Calculated properties

Crystal	Symmetry	Case	Method	Result	experiment
YbSn	P4/mmm	-	r2SCAN	bulk modulus B 51 GPa	-
monoclinic La2 N3 W1	C2/m	point defect V_N^{×}, nitrogen chemical potential at its upper limit	r2SCAN	formation energy 2.50 eV	-
orthorhombic Al1 Cd2 Cu1 Te4	Pmn21	-	the study of doping limits (r2SCAN, against HSE06's band edges)	n-type doping limit below the CBM 0.84 eV; Fermi-level limit for hole doping, measured upward from the top of the valence band 0.27 eV; minimum of the electron and hole doping limits 0.27 eV	-
orthorhombic Al5 Cu5 Y2(001) surface	Pmmm	-	r2SCAN	r²SCAN adsorption energy E_ads of molecularly adsorbed N2 -1.21 eV	-
CaYBiS4	P2/m	-	the study of doping limits (r2SCAN+rVV10, against HSE06's band edges)	n-type doping limit below the CBM 0.72 eV; Fermi-level limit for hole doping, measured upward from the top of the valence band 0.63 eV; larger of the n-type and p-type doping limits 0.72 eV	-
As4Se3	Pnma	-	evGW0	computed band gap 2.60 eV	-
tetragonal zinc germanate (Zn2GeO4)	P4122	-	r2SCAN	ρ_calc 6.08 g/cm³; E_hull (compound itself excluded from the hull) -31 meV/atom; cohesion energy 4.32 eV per atom	Zn2GeO4 (hexagonal, R-3): density 4.82 g/cm³
tetragonal Ca1 Ni4 Sn2	I4/mcm	-	r2SCAN+rVV10	net magnetic moment μ 0.00 μ_B/atom	-